Computed values

At the r2SCAN+rVV10 level, the reaction Si-O + NH3 → Si-NH2 + H-O of one molecule with one Si-O bond in low-density non-crystalline SiO2 (one typical site, d(Si–O) = 1.63 Å, ∠Si–O–Si = 127°, attacked Si coordination 4 O, leaving O coordination 2 Si, molecule not yet present) (remark: the glass is a bond-switching model) shows a Bader charge of the attacked Si of 3.26 e and a Bader charge of the leaving O of -1.62 e.
According to r2SCAN+rVV10, the reaction Si-O + NH3 → Si-NH2 + H-O of one molecule with one Si-O bond in amorphous phase of Hf2Si2O5N2 (at one 1.65 Å bond picked as typical, with the attacked Si bonded to 2 O and 2 N, and the leaving O to 1 Si and 2 Hf at angles of 85° and 133° to the bond, at the transition state) (remark: a learned potential made the glass; other bonds change too; the highest of 2 saddles; a higher saddle may lie on the way) has a Bader charge of the attacked Si of 3.12 e, a Bader charge of the leaving O of -1.45 e, a Bader charge of the molecule's N of -1.35 e and a Bader charge of the transferred H of 0.67 e.
At the r2SCAN+rVV10 level, the reaction Si-O + H2S → Si-SH + H-O of one molecule with one Si-O bond in organosilicate glass (SiCOH) with CH2 as a quarter of its bridges (modelled as Si32C16O48H32) (at one 1.63 Å bond picked as typical, with the attacked Si bonded to 4 O, and the leaving O to 2 Si at an angle of 144° to the bond, with the molecule beside it, before it reacts) (remark: the glass is a bond-switching model) shows a Bader charge of the attacked Si of 3.28 e, a Bader charge of the leaving O of -1.64 e, a Bader charge of the molecule's S of 0.02 e and a Bader charge of the transferred H of -0.01 e.
At the r2SCAN+rVV10 level, the reaction Si-O + H2S → Si-SH + H-O of one molecule with one Si-O bond in Si40O40N18C10H14 model of amorphous SiOCN with 11 at.% hydrogen (transition state for one 1.63 Å Si–O bond chosen for a low TS energy, attacked Si bonded to 4 O, leaving O bonded to 2 Si with a bond angle of 156°) (remark: the glass is a bond-switching model) shows a Bader charge of the attacked Si of 3.15 e, a Bader charge of the leaving O of -1.52 e, a Bader charge of the molecule's S of -0.52 e and a Bader charge of the transferred H of 0.54 e.
At the r2SCAN+rVV10 level, the reaction Si-O + NH3 → Si-NH2 + H-O of one molecule with one Si-O bond in amorphous phase of ZrSiO4 (at one 1.64 Å bond picked for a low transition state, with the attacked Si bonded to 4 O, and the leaving O to 1 Si and 2 Zr at angles of 100° and 137° to the bond, with the molecule beside it, before it reacts) (remark: a learned potential made the glass; other bonds change too) shows a Bader charge of the attacked Si of 3.23 e, a Bader charge of the leaving O of -1.49 e, a Bader charge of the molecule's N of -1.29 e and a Bader charge of the transferred H of 0.44 e.
According to r2SCAN+rVV10, the reaction Si-O + HBr → Si-Br + H-O of one molecule with one Si-O bond in F-doped silicon oxide (SiOF) with 7 at.% F (amorphous Si36F8O68 model) (at one 1.62 Å bond picked for a low transition state, with the attacked Si bonded to 1 F and 3 O, and the leaving O to 2 Si at an angle of 122° to the bond, in the product) (remark: the glass is a bond-switching model; the attacked bond doesn't fully break) has a Bader charge of the attacked Si of 3.15 e, a Bader charge of the leaving O of -1.49 e, a Bader charge of the molecule's Br of -0.66 e and a Bader charge of the transferred H of 0.66 e.
According to r2SCAN+rVV10, the reaction Si-O + HCl → Si-Cl + H-O of one molecule with one Si-O bond in amorphous SiOₓ with x = 1.5 (modelled as Si44O66) (at one 1.63 Å bond picked for a low product, with the attacked Si bonded to 4 O, and the leaving O to 2 Si at an angle of 153° to the bond, with the molecule beside it, before it reacts) (remark: the glass is a bond-switching model) has a Bader charge of the attacked Si of 3.27 e, a Bader charge of the leaving O of -1.64 e, a Bader charge of the molecule's Cl of -0.40 e and a Bader charge of the transferred H of 0.40 e.
According to r2SCAN+rVV10, the reaction Si-O + CH3OH → Si-OCH3 + H-O of one molecule with one Si-O bond in methylated silica glass (SiCOH) with three Si atoms per methyl group (simulation cell Si30C10O55H30) (in the product structure for one 1.62 Å bond of the attacked SiO4 unit, selected for low transition-state energy, the leaving O bridging 2 Si at an angle of 122°) (remark: the glass is a bond-switching model) has a Bader charge of the attacked Si of 3.25 e, a Bader charge of the leaving O of -1.50 e, a Bader charge of the molecule's O of -1.41 e and a Bader charge of the transferred H of 0.67 e.
At the r2SCAN+rVV10 level, the reaction Si-O + CH3OH → Si-OCH3 + H-O of one molecule with one Si-O bond in amorphous phase of Si2N2O (representative 1.64 Å Si–O bond in the empty glass, attacked Si with 1 O + 3 N, leaving O with 2 Si at 128° to the bond) (remark: a learned potential made the glass) shows a Bader charge of the attacked Si of 3.13 e and a Bader charge of the leaving O of -1.64 e.
According to r2SCAN+rVV10, the reaction Si-C + HCl → Si-Cl + H-C of one molecule with one Si-C bond in amorphous Si42C10O64 cell representing H-free SiOC with 9 at.% C (at one 1.97 Å bond picked for a low transition state, with the attacked Si bonded to 2 O and 2 C, and the leaving C to 4 Si at angles of 84°, 104° and 129° to the bond, in the product) (remark: the glass is a bond-switching model) has a Bader charge of the attacked Si of 3.01 e, a Bader charge of the leaving C of -2.18 e, a Bader charge of the molecule's Cl of -0.71 e and a Bader charge of the transferred H of 0.09 e.
According to r2SCAN+rVV10, the reaction Si-H + CH3OH → Si-OCH3 + H2 of one molecule with one Si-H bond in hydrogenated amorphous silicon, with 10% H (modelled as H12Si108) (at one 1.5 Å bond picked as typical, with the attacked Si bonded to H at 1.50, Si at 2.38, Si at 2.39 and Si at 2.41 Å, and the leaving H to 1 Si, at the transition state) (remark: a learned potential made the glass) has a Bader charge of the attacked Si of 0.86 e, a Bader charge of the leaving H of -0.52 e, a Bader charge of the molecule's O of -1.32 e and a Bader charge of the transferred H of 0.47 e.
At the r2SCAN+rVV10 level, the reaction Si-O + H2 → Si-H + H-O of one molecule with one Si-O bond in amorphous phase of La2Si2O7 (at one 1.63 Å bond picked for a low transition state, with the attacked Si bonded to 4 O, and the leaving O to 1 Si and 2 La at angles of 99° and 124° to the bond, before the molecule comes) (remark: a learned potential made the glass) shows a Bader charge of the attacked Si of 3.20 e and a Bader charge of the leaving O of -1.52 e.
At the r2SCAN+rVV10 level, the reaction Si-C + HCl → Si-Cl + H-C of one molecule with one Si-C bond in hydrogenated amorphous SiC with 42 atomic percent hydrogen (simulated as Si40C44H60) (at one 1.95 Å bond picked as typical, with the attacked Si bonded to 1 H and 3 C, and the leaving C to 4 Si at angles of 108°, 109° and 110° to the bond, before the molecule comes) (remark: the glass is a bond-switching model) shows a Bader charge of the attacked Si of 2.70 e and a Bader charge of the leaving C of -2.62 e.
According to r2SCAN+rVV10, the reaction Si-O + CH3OH → Si-OCH3 + H-O of one molecule with one Si-O bond in porous OSG low-k dielectric (SiCOH) with Si:CH3 = 3:2 (represented by Si27C18O45H54) (at the saddle point for cleaving one typical 1.62 Å bond of a 150° Si–O–Si bridge, attacked Si center with 3 O and 1 C ligands, leaving O linked to 2 Si) (remark: the glass is a bond-switching model) has a Bader charge of the attacked Si of 3.16 e, a Bader charge of the leaving O of -1.55 e, a Bader charge of the molecule's O of -1.33 e and a Bader charge of the transferred H of 0.66 e.
According to r2SCAN+rVV10, the reaction Si-OH + H2S → Si-SH + H2O of one molecule with one Si-OH bond in amorphous SiO2 (OH/Si = 1/6, modeled as Si36O75H6) (at one 1.61 Å bond picked as typical, with the attacked Si bonded to 4 O, and the leaving O to 1 H and 1 Si at an angle of 117° to the bond, with the molecule beside it, before it reacts) (remark: the glass is a bond-switching model) has a Bader charge of the attacked Si of 3.26 e, a Bader charge of the leaving O of -1.48 e, a Bader charge of the molecule's S of 0.10 e and a Bader charge of the transferred H of -0.01 e.
At the r2SCAN+rVV10 level, the reaction Si-H + NH3 → Si-NH2 + H2 of one molecule with one Si-H bond in silicon-rich amorphous SiN:H containing 13 at.% hydrogen (modeled as Si52N56H16) (at one 1.48 Å bond picked for a low transition state, with the attacked Si bonded to 1 H and 3 N, and the leaving H to 1 Si, before the molecule comes) (remark: the glass is a bond-switching model) shows a Bader charge of the attacked Si of 2.98 e and a Bader charge of the leaving H of -0.67 e.